ZrTiCu2Si4 (space group P4mm) was studied in DFT-HSE06, where its volume per atom equals 14.5 A^3/atom.